DFT results

SrPd6As4 (space group No. 187) | r²SCAN | minimum Pd–As interatomic distance: 2.49 angstrom | minimum Sr–As interatomic distance: 3.15 angstrom
Ga2Al3O8 (space group C2/m) | r²SCAN | minimum Ga–O interatomic distance: 1.84 angstrom | minimum Al–O interatomic distance: 1.87 angstrom
Sc3MgPt2 (space group Pmc21) | r²SCAN | minimum Sc–Pt interatomic distance: 2.67 angstrom | minimum Mg–Pt interatomic distance: 2.82 angstrom
C26H40O2 (space group No. 2) | r2SCAN+rVV10 | minimum C–H interatomic distance: 1.08 angstrom | minimum C–O interatomic distance: 1.35 angstrom | closest C–C contact distance: 1.37 angstrom
ZrTa3N6 (space group P21/m) | r²SCAN | minimum Ta–N interatomic distance: 2.02 angstrom | minimum Zr–N interatomic distance: 2.28 angstrom
TaNb3Ir4 (space group Pmma) | r²SCAN | minimum Nb–Ir interatomic distance: 2.77 angstrom | minimum Ta–Ir interatomic distance: 2.77 angstrom
C19H13ClN2O2 (space group No. 2) | r2SCAN+rVV10 | minimum C–H interatomic distance: 1.08 angstrom | minimum C–O interatomic distance: 1.21 angstrom | closest N–N contact distance: 1.36 angstrom | closest C–C contact distance: 1.37 angstrom | minimum C–Cl interatomic distance: 1.75 angstrom
K2PtO3 (space group No. 193) | r²SCAN | minimum Pt–O interatomic distance: 2.06 angstrom | minimum K–O interatomic distance: 2.70 angstrom
W2Si (space group No. 70) | r²SCAN | closest Si–Si contact distance: 2.44 angstrom | minimum W–Si interatomic distance: 2.53 angstrom
InGeWO6 (space group No. 102) | r2SCAN+U | minimum Ge–O interatomic distance: 1.88 angstrom | minimum W–O interatomic distance: 1.93 angstrom | minimum In–O interatomic distance: 2.09 angstrom
KAgH2 (space group No. 122) | r²SCAN | minimum Ag–H interatomic distance: 1.85 angstrom | minimum K–H interatomic distance: 2.79 angstrom
Fe5Ge (space group P-3m1) | r²SCAN | closest Fe–Fe contact distance: 2.46 angstrom | minimum Fe–Ge interatomic distance: 2.50 angstrom
Sc6Sb5Te (space group No. 12) | r2SCAN+rVV10 | minimum Sc–Sb interatomic distance: 2.88 angstrom | minimum Sc–Te interatomic distance: 2.97 angstrom
Cs3Cu2HgF9 (space group No. 164) | r²SCAN | minimum Cu–F interatomic distance: 2.04 angstrom | minimum Hg–F interatomic distance: 2.34 angstrom | minimum Cs–F interatomic distance: 3.01 angstrom
ScSI (space group No. 59) | r2SCAN+rVV10 | minimum Sc–S interatomic distance: 2.55 angstrom | minimum Sc–I interatomic distance: 2.88 angstrom
RbCuPdF5 (space group No. 62) | r2SCAN+U | minimum Cu–F interatomic distance: 1.93 angstrom | minimum Pd–F interatomic distance: 1.96 angstrom | minimum Rb–F interatomic distance: 2.83 angstrom
C10H8ClN (space group No. 29) | r2SCAN+rVV10 | minimum C–H interatomic distance: 1.08 angstrom | minimum C–N interatomic distance: 1.32 angstrom | closest C–C contact distance: 1.37 angstrom | minimum C–Cl interatomic distance: 1.73 angstrom
TiTa2Fe3 (space group No. 123) | r²SCAN | minimum Ta–Fe interatomic distance: 2.62 angstrom | minimum Ti–Fe interatomic distance: 2.62 angstrom
ScRu2IrC (space group No. 123) | r²SCAN | minimum Ir–C interatomic distance: 2.01 angstrom | minimum Ru–C interatomic distance: 2.04 angstrom | minimum Sc–Ru interatomic distance: 2.87 angstrom
C15H17BrN2O4 (space group No. 4) | r2SCAN+rVV10 | minimum H–N interatomic distance: 1.02 angstrom | minimum C–H interatomic distance: 1.08 angstrom | minimum C–O interatomic distance: 1.21 angstrom | minimum C–N interatomic distance: 1.36 angstrom | closest C–C contact distance: 1.39 angstrom | minimum C–Br interatomic distance: 1.98 angstrom
URhPO (space group No. 129) | r²SCAN | minimum U–O interatomic distance: 2.33 angstrom | minimum Rh–P interatomic distance: 2.36 angstrom
KHgSb (space group No. 194) | r2SCAN+rVV10 | minimum Hg–Sb interatomic distance: 2.78 angstrom | minimum K–Hg interatomic distance: 3.73 angstrom
NaV2O4 (space group Pmc21) | r2SCAN+U | minimum V–O interatomic distance: 1.84 angstrom | minimum Na–O interatomic distance: 2.34 angstrom
Y2AgP2O (space group No. 12) | r²SCAN | minimum Y–O interatomic distance: 2.21 angstrom | closest P–P contact distance: 2.24 angstrom | minimum Ag–P interatomic distance: 2.47 angstrom
Li6ZnGe2 (space group C2/m) | r²SCAN | minimum Zn–Ge interatomic distance: 2.35 angstrom | minimum Li–Ge interatomic distance: 2.61 angstrom | closest Li–Li contact distance: 2.63 angstrom
AgZn2Ga3 (space group Fddd) | r²SCAN | minimum Ag–Ga interatomic distance: 2.53 angstrom | minimum Zn–Ga interatomic distance: 2.53 angstrom
CaYAuTe3 (space group Pnma) | r2SCAN+rVV10 | minimum Au–Te interatomic distance: 2.77 angstrom | minimum Y–Te interatomic distance: 3.03 angstrom | minimum Ca–Te interatomic distance: 3.20 angstrom
Zr3Ni6Ga2 (space group Im-3m) | r²SCAN | minimum Ni–Ga interatomic distance: 2.41 angstrom | minimum Zr–Ni interatomic distance: 2.67 angstrom
La3NiAu (space group C2/m) | r²SCAN | closest Ni–Ni contact distance: 2.68 angstrom | minimum La–Ni interatomic distance: 2.76 angstrom | minimum La–Au interatomic distance: 3.11 angstrom
Sr2Pd4Ga3Ge (space group No. 115) | r²SCAN | minimum Pd–Ga interatomic distance: 2.53 angstrom | minimum Pd–Ge interatomic distance: 2.56 angstrom | minimum Sr–Pd interatomic distance: 3.34 angstrom
Na3NpS4 (space group No. 13) | r²SCAN | minimum Np–S interatomic distance: 2.55 angstrom | minimum Na–S interatomic distance: 2.79 angstrom
Na4Pa3TaN8 (space group R-3m) | r²SCAN | minimum Ta–N interatomic distance: 2.16 angstrom | minimum Pa–N interatomic distance: 2.26 angstrom | minimum Na–N interatomic distance: 2.63 angstrom